Simulation summary

With ωB97M(2)//PBE0-D3(BJ), we obtain for the gas-phase reaction PdI2 → PdI + I (remark: not checked against measurements) a bond-breaking enthalpy at 298 K of 174.3 kJ mol⁻¹.
With ωB97M(2)//PBE0-D3(BJ), we obtain for the gas-phase reaction ZnMe(nPr) → ZnMe + nPr (remark: the same calculation in ωB97M-V missed its lab check) a bond-breaking enthalpy at 298 K of 293.6 kJ mol⁻¹.